Relaxed structures from a DFT study of these cases:
- bis(N,N'-diisopropylacetamidinato)manganese adsorbed on amorphous Si3N4 with 4.3 NH2 and 4.3 NH per nm²
- the reaction N-H* + Mn(iPr-amd)2 → N-Mn(iPr-amd)* + HiPr-amd (Mn(iPr-amd)2 = bis(N,N'-diisopropylacetamidinato)manganese) on amorphous Si3N4 with 4.3 NH2 and 4.3 NH per nm²

They can include metastable forms and reference structures, such as a clean host or a free molecule. Learned potentials proposed many of the starting structures, and made any amorphous part.

A slab (C16H90MnN96Si62, net moment 5 μB), relaxed in r2SCAN+rVV10 with the first 78 atoms held:
265
Lattice="14.8504 0 0 -0.2059 15.6823 0 0 0 32.5" pbc="T T F"
H 13.02 4.703 6
H 5.492 12.544 6
H 11.577 2.737 6.169
H 2.224 5.796 6.18
H 4.048 10.578 6.169
H 9.546 13.637 6.18
H 4.895 0.087 6.398
H 6.408 2.757 6.418
H 12.217 7.928 6.398
H 13.73 10.598 6.418
H 0.223 4.558 6.589
H 7.545 12.399 6.589
H 4.157 3.87 6.727
H 11.479 11.711 6.727
H 0.017 7.137 6.786
H 7.34 14.978 6.786
Si 12.192 3.86 6.898
Si 4.664 11.701 6.898
H 9.923 7.277 7.009
H 2.395 15.118 7.009
H 13.265 0.943 7.178
H 5.736 8.784 7.178
N 12.342 7.451 7.282
N 4.814 15.292 7.282
H 1.965 1.413 7.474
N 8.97 2.868 7.483
N 0.587 4.529 7.536
Si 2.178 5.07 7.478
H 9.287 9.254 7.474
N 1.441 10.709 7.483
N 7.909 12.37 7.536
Si 9.501 12.911 7.478
N 3.631 4.099 7.553
H 8.647 6.42 7.608
H 5.314 6.986 7.606
N 10.953 11.94 7.553
H 1.118 14.262 7.608
H 12.636 14.827 7.606
Si 7.124 2.7 7.714
N 10.98 4.927 7.706
Si 14.446 10.541 7.714
N 3.452 12.768 7.706
N 5.484 6.014 7.828
N 12.807 13.855 7.828
Si 10.975 6.671 7.867
Si 13.918 7.426 7.882
Si 3.447 14.512 7.867
Si 6.389 15.267 7.882
N 8.33 5.551 8.019
N 0.802 13.392 8.019
N 13.073 3.293 8.276
N 5.545 11.134 8.276
N 2.119 1.667 8.433
Si 9.514 4.366 8.401
N 9.441 9.508 8.433
Si 1.986 12.207 8.401
N 6.909 1.189 8.522
Si 13.011 1.568 8.501
N 14.232 9.03 8.522
Si 5.483 9.41 8.501
Si 4.238 5.205 8.708
Si 11.56 13.046 8.708
Si 14.318 4.451 8.774
Si 6.811 5.541 8.783
N 2.79 6.118 8.84
Si 6.79 12.292 8.774
Si 14.133 13.382 8.783
N 10.112 13.959 8.84
Si 9.845 1.893 8.914
N 6.641 3.792 8.904
Si 2.317 9.734 8.914
N 13.964 11.633 8.904
N 11.346 1.037 8.985
N 3.818 8.878 8.985
N 14.023 6.166 9.137
N 6.495 14.007 9.137
N 10.729 7.092 9.543
N 3.201 14.934 9.543
Si 3.139 1.025 9.626
N 14.386 1.169 9.562
Si 0.962 2.192 9.612
Si 10.461 8.869 9.628
N 6.86 9.011 9.559
Si 8.285 10.036 9.616
N 9.866 3.392 9.788
Si 2.904 7.545 9.839
N 2.335 11.232 9.788
Si 10.225 15.387 9.843
N 9.029 0.712 9.895
N 1.5 8.549 9.89
N 4.622 1.683 9.996
Si 5.541 3.096 10.038
N 0.453 3.79 9.987
N 11.946 9.525 10
Si 12.867 10.936 10.041
N 7.772 11.633 9.996
Si 7.38 1.084 10.216
Si 14.706 8.926 10.217
N 4.676 4.534 10.342
N 6.415 6.386 10.317
N 12.001 12.375 10.345
N 13.738 14.228 10.319
N 2.147 1.864 10.803
Si 13.801 6.346 10.822
N 9.473 9.711 10.807
Si 6.269 14.184 10.823
Si 14.512 0.033 10.899
Si 6.985 7.873 10.895
N 6.787 2.482 11.09
Si 11.017 6.259 11.105
N 14.116 10.325 11.094
Si 3.493 14.098 11.1
N 6.356 0.111 11.253
N 12.512 5.325 11.279
N 13.678 7.954 11.256
N 4.978 13.164 11.268
Si 10.167 3.42 11.452
Si 5.711 5.372 11.514
N 3.52 7.37 11.458
Si 2.657 11.256 11.452
Si 13.043 13.208 11.514
N 10.837 15.219 11.47
Si 4.925 1.013 11.612
Si 0.715 4.347 11.603
N 0.393 5.977 11.586
N 8.432 7.311 11.602
Si 12.247 8.855 11.616
Si 8.027 12.183 11.62
N 7.715 13.818 11.593
N 0.895 15.147 11.617
N 9.947 5.095 11.765
N 4.184 10.503 11.837
N 2.423 12.934 11.76
N 11.688 2.659 11.856
N 11.077 7.669 12.147
N 3.546 15.512 12.139
Si 2.695 2.667 12.249
N 2.314 4.332 12.219
N 9.632 12.174 12.239
N 13.691 0.76 12.269
Si 11.944 0.942 12.297
N 6.164 8.587 12.265
Si 4.412 8.787 12.278
Si 10.014 10.508 12.261
Si 12.743 3.949 12.363
N 7.156 4.751 12.374
Si 8.506 5.789 12.426
Si 5.21 11.825 12.401
N 14.484 12.59 12.382
Si 0.989 13.622 12.43
N 9.073 2.667 12.527
Si 7.428 3.067 12.543
Si 3.096 5.929 12.547
H 0.568 6.46 12.464
N 1.558 10.488 12.515
Si -0.08 10.905 12.544
H 7.844 14.301 12.476
N 4.342 2.338 12.577
N 14.403 3.467 12.553
N 11.664 10.18 12.584
N 6.873 11.306 12.579
Si 10.425 13.766 12.55
Si 2.144 0.115 12.837
Si 9.46 7.961 12.838
N 4.746 5.662 12.906
N 12.078 13.51 12.902
Si 14.716 1.893 13.217
H 9.456 1.994 13.18
Si 7.167 9.724 13.225
H 1.972 9.905 13.233
N 1.624 1.702 13.303
N 8.944 9.548 13.314
H 4.778 2.583 13.461
H 12.112 10.414 13.464
H 5.066 5.154 13.72
H 12.411 13.031 13.726
N 2.087 6.481 13.81
N 11.364 0.933 13.93
N 8.971 6.654 13.872
N 3.809 8.757 13.911
N 9.46 14.31 13.851
N 1.469 14.485 13.879
N 6.728 2.472 14.018
N 12.3 4.4 14.005
N 14.077 10.325 14.032
N 4.79 12.426 13.957
H 11.301 4.556 14.112
H 3.881 12.851 14.07
H 6.773 1.469 14.163
H 12.744 5.286 14.248
H 2.176 7.412 14.185
H 14.219 9.343 14.242
H 9.509 15.245 14.221
H 1.642 5.817 14.435
H 4.058 7.912 14.417
H 4.217 9.53 14.428
H 8.939 13.656 14.412
H 11.583 0.129 14.504
H 11.512 1.778 14.473
H 9.504 6.28 14.641
H 2.021 14.113 14.637
H 2.914 3.697 14.739
H 7.11 2.916 14.843
N 6.522 9.658 14.831
H 14.344 10.865 14.846
H 5.035 11.854 14.753
N 14.199 1.852 14.889
H 12.406 7.43 15.015
H 13.618 1.063 15.142
H 9.518 3.858 15.053
H 6.39 8.711 15.168
H 9.321 1.405 15.549
H 0.175 1.812 15.481
H 7.113 10.138 15.5
H 11.303 6.227 15.687
C 3.12 3.523 15.794
H 4.203 3.505 15.948
C 11.931 7.083 15.938
H 2.72 2.537 16.042
Mn 13.284 3.625 16.044
C 9.306 4.067 16.107
H 8.226 4.204 16.216
H 2.931 5.558 16.308
H 11.28 7.879 16.309
N 1.028 4.616 16.381
H 9.784 5.006 16.389
N 13.832 5.618 16.476
C 9.13 1.621 16.604
C 2.466 4.612 16.632
H 0.628 7.817 16.585
C 0.313 5.68 16.68
H 8.048 1.673 16.759
N 11.263 2.862 16.903
C 9.814 2.938 16.99
C 12.963 6.673 16.985
H 9.516 0.787 17.192
H 2.011 6.928 17.218
C 0.926 6.967 17.205
H 13.538 7.573 17.224
H 0.295 0.405 17.521
H 1.029 2.022 17.489
N 13.267 2.326 17.749
C 11.952 2.296 17.898
H 9.503 3.189 18.016
C 0.561 1.272 18.131
C 2.811 4.415 18.111
H 11.69 5.305 18.072
H 0.588 7.178 18.222
H 3.893 4.464 18.263
C 12.269 6.213 18.269
H 2.464 3.44 18.456
H 2.344 5.175 18.738
H 11.596 6.981 18.66
C 14.173 1.876 18.785
H 1.293 0.956 18.878
H 13.008 5.973 19.036
H 11.539 0.602 19.148
C 11.321 1.672 19.122
H 0.132 3.845 19.085
H 10.243 1.795 19.154
H 13.708 1.094 19.402
C 14.555 3.046 19.694
H 11.743 2.104 20.03
H 13.676 3.445 20.204
H 0.438 2.749 20.45

A slab (C16H90MnN96Si62, net moment 5 μB), relaxed in r2SCAN+rVV10 with the first 78 atoms held:
265
Lattice="14.8504 0 0 -0.2059 15.6823 0 0 0 32.5" pbc="T T F"
H 13.02 4.703 6
H 5.492 12.544 6
H 11.577 2.737 6.169
H 2.224 5.796 6.18
H 4.048 10.578 6.169
H 9.546 13.637 6.18
H 4.895 0.087 6.398
H 6.408 2.757 6.418
H 12.217 7.928 6.398
H 13.73 10.598 6.418
H 0.223 4.558 6.589
H 7.545 12.399 6.589
H 4.157 3.87 6.727
H 11.479 11.711 6.727
H 0.017 7.137 6.786
H 7.34 14.978 6.786
Si 12.192 3.86 6.898
Si 4.664 11.701 6.898
H 9.923 7.277 7.009
H 2.395 15.118 7.009
H 13.265 0.943 7.178
H 5.736 8.784 7.178
N 12.342 7.451 7.282
N 4.814 15.292 7.282
H 1.965 1.413 7.474
N 8.97 2.868 7.483
N 0.587 4.529 7.536
Si 2.178 5.07 7.478
H 9.287 9.254 7.474
N 1.441 10.709 7.483
N 7.909 12.37 7.536
Si 9.501 12.911 7.478
N 3.631 4.099 7.553
H 8.647 6.42 7.608
H 5.314 6.986 7.606
N 10.953 11.94 7.553
H 1.118 14.262 7.608
H 12.636 14.827 7.606
Si 7.124 2.7 7.714
N 10.98 4.927 7.706
Si 14.446 10.541 7.714
N 3.452 12.768 7.706
N 5.484 6.014 7.828
N 12.807 13.855 7.828
Si 10.975 6.671 7.867
Si 13.918 7.426 7.882
Si 3.447 14.512 7.867
Si 6.389 15.267 7.882
N 8.33 5.551 8.019
N 0.802 13.392 8.019
N 13.073 3.293 8.276
N 5.545 11.134 8.276
N 2.119 1.667 8.433
Si 9.514 4.366 8.401
N 9.441 9.508 8.433
Si 1.986 12.207 8.401
N 6.909 1.189 8.522
Si 13.011 1.568 8.501
N 14.232 9.03 8.522
Si 5.483 9.41 8.501
Si 4.238 5.205 8.708
Si 11.56 13.046 8.708
Si 14.318 4.451 8.774
Si 6.811 5.541 8.783
N 2.79 6.118 8.84
Si 6.79 12.292 8.774
Si 14.133 13.382 8.783
N 10.112 13.959 8.84
Si 9.845 1.893 8.914
N 6.641 3.792 8.904
Si 2.317 9.734 8.914
N 13.964 11.633 8.904
N 11.346 1.037 8.985
N 3.818 8.878 8.985
N 14.023 6.166 9.137
N 6.495 14.007 9.137
N 10.729 7.092 9.543
N 3.201 14.934 9.543
N 14.393 1.174 9.547
Si 3.141 1.028 9.627
Si 0.964 2.2 9.615
Si 10.46 8.869 9.629
N 6.859 9.01 9.56
Si 8.285 10.035 9.617
N 9.866 3.389 9.785
Si 2.901 7.545 9.84
N 2.329 11.232 9.79
Si 10.224 15.385 9.838
N 9.029 0.711 9.895
N 1.499 8.552 9.893
N 4.627 1.682 9.995
Si 5.544 3.095 10.04
N 0.43 3.789 10.015
N 11.945 9.527 9.994
Si 12.861 10.94 10.038
N 7.771 11.632 9.997
Si 7.381 1.084 10.217
Si 14.703 8.929 10.219
N 4.678 4.534 10.342
N 6.421 6.385 10.315
N 12 12.38 10.341
N 13.733 14.244 10.303
N 2.155 1.876 10.801
Si 13.804 6.345 10.822
N 9.472 9.708 10.809
Si 6.272 14.185 10.823
Si 14.518 0.043 10.883
Si 6.987 7.873 10.895
N 6.791 2.483 11.095
Si 11.022 6.263 11.101
N 14.094 10.322 11.108
Si 3.498 14.103 11.101
N 13.677 7.953 11.247
N 6.358 0.111 11.255
N 12.518 5.332 11.3
N 4.982 13.166 11.27
Si 10.17 3.415 11.446
Si 5.724 5.366 11.509
N 3.518 7.369 11.459
Si 2.652 11.259 11.453
Si 13.039 13.229 11.499
N 10.842 15.203 11.455
Si 4.927 1.016 11.614
Si 0.695 4.352 11.636
N 0.401 5.989 11.592
N 8.433 7.313 11.605
Si 12.254 8.863 11.614
Si 8.027 12.18 11.621
N 7.717 13.815 11.593
N 0.907 15.162 11.593
N 9.947 5.095 11.745
N 4.177 10.504 11.839
N 2.43 12.938 11.761
N 11.695 2.66 11.85
N 11.081 7.673 12.143
N 3.547 15.517 12.141
N 13.7 0.766 12.243
N 2.304 4.334 12.24
N 9.631 12.167 12.241
Si 11.947 0.933 12.28
Si 2.69 2.67 12.257
N 6.161 8.585 12.265
Si 4.41 8.788 12.276
Si 10.012 10.501 12.268
N 14.492 12.62 12.335
Si 12.712 3.96 12.405
N 7.164 4.75 12.374
Si 8.513 5.788 12.42
Si 5.21 11.825 12.4
Si 0.994 13.641 12.407
N 9.083 2.667 12.531
Si 7.439 3.065 12.55
Si 3.112 5.92 12.54
H 0.559 6.485 12.464
N 1.543 10.495 12.515
Si -0.088 10.944 12.537
Si 10.425 13.76 12.545
H 7.848 14.302 12.473
N 4.338 2.343 12.578
N 14.378 3.511 12.636
N 11.654 10.165 12.599
N 6.872 11.302 12.58
Si 2.137 0.132 12.829
Si 9.467 7.953 12.843
N 4.761 5.657 12.896
N 12.078 13.501 12.895
Si 14.685 1.896 13.243
H 9.491 2.022 13.2
Si 7.166 9.719 13.225
H 1.954 9.926 13.246
N 1.612 1.715 13.302
N 8.94 9.539 13.319
H 4.795 2.593 13.449
H 12.159 10.52 13.404
H 5.092 5.174 13.72
H 12.417 13.024 13.718
H 11.064 4.688 13.799
N 2.154 6.472 13.839
N 11.324 0.894 13.893
N 8.999 6.635 13.867
H 13.571 7.228 13.905
N 3.813 8.764 13.913
N 9.465 14.296 13.855
N 1.455 14.497 13.865
N 6.73 2.48 14.022
N 12.052 4.492 13.98
N 4.791 12.422 13.959
N 14.037 10.505 14.05
H 3.882 12.846 14.074
H 6.821 1.487 14.205
H 12.426 5.424 14.174
H 2.223 7.409 14.201
H 9.471 15.239 14.208
H 11.543 0.036 14.388
H 11.753 1.638 14.441
H 1.692 5.814 14.445
H 4.083 7.93 14.425
H 14.109 9.547 14.363
H 4.209 9.55 14.419
H 8.907 13.643 14.379
H 2.013 14.123 14.618
H 9.508 6.246 14.654
N 13.995 1.771 14.789
H 7.031 2.982 14.848
N 6.524 9.654 14.834
H 14.302 11.117 14.812
H 5.04 11.851 14.754
C 14.011 7.238 14.907
H 0.046 7.877 14.882
H 14.355 6.227 15.133
H 13.953 0.85 15.201
H 6.38 8.71 15.173
H 9.526 1.692 15.487
H 14.149 2.476 15.501
H 12.458 8.553 15.542
H 7.117 10.133 15.503
H 7.588 5.416 15.564
C 12.996 7.686 15.955
H 0.91 3.927 16.084
H 8.312 3.9 16.114
N 12.088 6.583 16.192
Mn 11.823 4.332 16.277
H 9.333 8.252 16.303
C 7.844 4.828 16.447
H 8.737 0.432 16.458
C 9.321 1.355 16.503
C 10.842 6.758 16.602
N 10.138 5.626 16.686
H 10.919 8.92 16.698
H 0.303 5.416 16.834
H 11.096 0.229 16.862
C 10.233 8.103 16.907
H 8.714 2.108 17.008
C 0.758 4.445 17.035
H 6.927 4.585 16.991
N 11.487 2.287 17.118
H 14.376 8.967 17.055
C 13.695 8.13 17.241
C 10.615 1.132 17.277
N 13.423 3.396 17.336
C 8.838 5.575 17.335
H 1.736 4.615 17.491
H 8.443 6.585 17.496
C 12.735 2.272 17.565
H 14.274 7.305 17.661
H 14.38 0.912 17.764
H 12.804 0.164 18.042
C 14.708 3.64 17.966
H 9.943 8.163 17.958
H 12.966 8.441 17.991
C 13.39 1.067 18.195
H 0.373 2.693 18.176
H 9.404 3.899 18.565
C 10.255 0.855 18.742
C 8.979 4.897 18.698
H 9.573 0.004 18.814
H 13.997 5.319 19.118
H 9.754 1.728 19.164
H 8.015 4.808 19.205
H 13.527 1.205 19.27
C 14.515 4.373 19.295
H 9.66 5.462 19.338
H 11.128 0.642 19.357
H 0.62 4.583 19.781
H 13.901 3.781 19.977

A slab (C16H90MnN96Si62, net moment 5 μB), relaxed in r2SCAN+rVV10 with the first 78 atoms held:
265
Lattice="14.8504 0 0 -0.2059 15.6823 0 0 0 32.5" pbc="T T F"
H 13.02 4.703 6
H 5.492 12.544 6
H 11.577 2.737 6.169
H 2.224 5.796 6.18
H 4.048 10.578 6.169
H 9.546 13.637 6.18
H 4.895 0.087 6.398
H 6.408 2.757 6.418
H 12.217 7.928 6.398
H 13.73 10.598 6.418
H 0.223 4.558 6.589
H 7.545 12.399 6.589
H 4.157 3.87 6.727
H 11.479 11.711 6.727
H 0.017 7.137 6.786
H 7.34 14.978 6.786
Si 12.192 3.86 6.898
Si 4.664 11.701 6.898
H 9.923 7.277 7.009
H 2.395 15.118 7.009
H 13.265 0.943 7.178
H 5.736 8.784 7.178
N 12.342 7.451 7.282
N 4.814 15.292 7.282
H 1.965 1.413 7.474
N 8.97 2.868 7.483
N 0.587 4.529 7.536
Si 2.178 5.07 7.478
H 9.287 9.254 7.474
N 1.441 10.709 7.483
N 7.909 12.37 7.536
Si 9.501 12.911 7.478
N 3.631 4.099 7.553
H 8.647 6.42 7.608
H 5.314 6.986 7.606
N 10.953 11.94 7.553
H 1.118 14.262 7.608
H 12.636 14.827 7.606
Si 7.124 2.7 7.714
N 10.98 4.927 7.706
Si 14.446 10.541 7.714
N 3.452 12.768 7.706
N 5.484 6.014 7.828
N 12.807 13.855 7.828
Si 10.975 6.671 7.867
Si 13.918 7.426 7.882
Si 3.447 14.512 7.867
Si 6.389 15.267 7.882
N 8.33 5.551 8.019
N 0.802 13.392 8.019
N 13.073 3.293 8.276
N 5.545 11.134 8.276
N 2.119 1.667 8.433
Si 9.514 4.366 8.401
N 9.441 9.508 8.433
Si 1.986 12.207 8.401
N 6.909 1.189 8.522
Si 13.011 1.568 8.501
N 14.232 9.03 8.522
Si 5.483 9.41 8.501
Si 4.238 5.205 8.708
Si 11.56 13.046 8.708
Si 14.318 4.451 8.774
Si 6.811 5.541 8.783
N 2.79 6.118 8.84
Si 6.79 12.292 8.774
Si 14.133 13.382 8.783
N 10.112 13.959 8.84
Si 9.845 1.893 8.914
N 6.641 3.792 8.904
Si 2.317 9.734 8.914
N 13.964 11.633 8.904
N 11.346 1.037 8.985
N 3.818 8.878 8.985
N 14.023 6.166 9.137
N 6.495 14.007 9.137
N 10.729 7.092 9.543
N 3.201 14.934 9.543
Si 3.14 1.028 9.629
N 14.387 1.166 9.561
Si 0.962 2.192 9.616
Si 10.462 8.867 9.628
N 6.86 9.014 9.561
Si 8.286 10.037 9.616
N 9.863 3.392 9.786
Si 2.904 7.545 9.835
N 2.329 11.232 9.786
Si 10.223 15.387 9.839
N 9.027 0.71 9.89
N 1.501 8.55 9.894
N 4.623 1.685 10.002
Si 5.543 3.097 10.042
N 0.448 3.789 9.995
N 11.947 9.525 9.998
Si 12.866 10.937 10.039
N 7.772 11.634 9.997
Si 7.381 1.088 10.219
Si 14.705 8.924 10.216
N 4.678 4.537 10.344
N 6.414 6.393 10.315
N 12 12.375 10.344
N 13.743 14.226 10.317
N 2.149 1.867 10.808
Si 13.8 6.342 10.823
N 9.473 9.71 10.807
Si 6.271 14.186 10.823
Si 14.514 0.031 10.899
Si 6.985 7.877 10.894
N 6.786 2.485 11.098
Si 11.027 6.258 11.1
N 14.112 10.323 11.095
Si 3.495 14.102 11.103
N 6.358 0.112 11.254
N 12.51 5.323 11.27
N 13.681 7.952 11.254
N 4.983 13.166 11.277
Si 10.185 3.414 11.448
Si 2.654 11.255 11.445
Si 5.717 5.376 11.512
N 3.527 7.364 11.452
Si 13.045 13.209 11.511
N 10.839 15.211 11.46
Si 4.931 1.018 11.621
Si 0.705 4.338 11.618
N 0.395 5.972 11.585
N 8.426 7.314 11.612
Si 12.252 8.856 11.614
Si 8.029 12.187 11.619
N 7.718 13.821 11.592
N 0.899 15.149 11.618
N 11.711 2.663 11.83
N 9.957 5.094 11.76
N 4.182 10.49 11.803
N 2.429 12.933 11.76
N 11.078 7.673 12.138
N 3.549 15.514 12.143
N 2.308 4.328 12.242
N 9.631 12.173 12.241
N 13.689 0.745 12.267
Si 11.938 0.949 12.277
Si 2.693 2.661 12.264
N 6.165 8.589 12.269
Si 4.413 8.785 12.263
Si 10.015 10.508 12.261
Si 12.741 3.98 12.397
N 7.164 4.764 12.366
Si 8.522 5.786 12.416
Si 5.205 11.806 12.382
N 14.488 12.592 12.377
Si 0.992 13.623 12.427
N 9.081 2.647 12.504
Si 7.444 3.079 12.546
Si 3.101 5.922 12.533
H 0.544 6.462 12.461
N 1.559 10.496 12.519
Si -0.081 10.909 12.542
Si 10.427 13.767 12.545
H 7.852 14.314 12.468
N 4.339 2.334 12.596
N 14.403 3.461 12.579
N 11.663 10.178 12.584
N 6.871 11.31 12.578
Si 2.145 0.115 12.843
Si 9.469 7.962 12.832
N 4.749 5.659 12.909
N 12.078 13.502 12.898
Si 14.697 1.878 13.227
H 9.493 2.071 13.231
Si 7.168 9.728 13.223
H 1.968 9.89 13.221
N 1.621 1.699 13.315
N 8.942 9.545 13.315
H 12.123 10.442 13.448
H 4.819 2.607 13.45
H 5.058 5.114 13.705
H 12.41 13.028 13.725
N 2.107 6.504 13.8
N 11.328 0.931 13.907
N 9.01 6.641 13.875
N 3.808 8.764 13.898
N 9.475 14.312 13.854
N 1.472 14.477 13.88
N 6.753 2.552 14.034
N 12.324 4.558 13.965
N 14.071 10.335 14.028
N 4.735 12.327 13.957
H 11.383 4.899 14.098
H 3.782 12.647 14.066
H 2.176 7.444 14.155
H 14.157 9.344 14.219
H 9.467 15.265 14.178
H 6.912 1.587 14.294
H 11.563 0.093 14.428
H 11.714 1.716 14.422
H 1.611 5.857 14.39
H 4.07 7.922 14.4
H 4.212 9.542 14.41
H 8.897 13.675 14.376
H 9.627 6.248 14.571
H 2.042 14.106 14.625
H 12.605 3.969 14.737
H 5.007 11.716 14.717
N 14.064 1.809 14.839
H 6.978 3.139 14.839
N 6.522 9.684 14.833
H 14.38 10.845 14.846
H 5.576 0.24 14.92
H 5.875 14.238 14.863
H 9.364 3.708 15.124
H 13.889 0.863 15.155
H 2.888 3.307 15.248
H 6.368 8.746 15.182
H 6.856 6.515 15.309
C 5.95 15.158 15.445
H 14.691 2.241 15.508
H 7.127 10.16 15.493
H 6.996 15.476 15.499
H 3.649 5.613 15.722
H 5.244 6.818 16.01
H 1.634 4.212 16.111
C 2.642 3.797 16.191
C 9.529 3.764 16.203
C 6.223 6.38 16.192
H 3.77 13.675 16.205
H 3.35 15.401 16.258
H 10.55 4.109 16.381
H 8.578 5.668 16.39
C 3.655 4.88 16.539
C 6.109 4.92 16.529
H 9.438 2.751 16.605
N 7.18 4.139 16.715
N 4.962 4.263 16.657
C 3.901 14.604 16.766
C 5.383 14.977 16.845
C 8.516 4.685 16.872
H 2.632 3.031 16.973
H 6.693 6.923 17.016
H 5.926 14.146 17.321
Mn 5.934 2.587 17.437
N 5.787 0.517 17.596
H 2.275 6.052 17.746
C 3.263 5.594 17.833
H 3.467 14.473 17.759
H 3.983 6.375 18.087
C 8.842 4.858 18.355
H 9.838 5.285 18.498
H 3.241 4.878 18.658
H 8.113 5.51 18.841
C 5.723 0.584 18.926
H 8.808 3.886 18.855
H 5.448 14.137 19.281
N 5.813 1.827 19.392
C 5.348 15.073 19.825
H 4.359 15.093 20.289
H 5.721 4.255 20.428
H 6.081 15.09 20.631
H 4.152 3.487 20.691
C 5.842 2.138 20.806
H 7.858 2.907 20.837
C 5.193 3.5 21.017
H 7.76 1.177 21.171
C 7.273 2.137 21.345
H 5.262 1.396 21.371
H 5.226 3.796 22.066
H 7.291 2.343 22.418
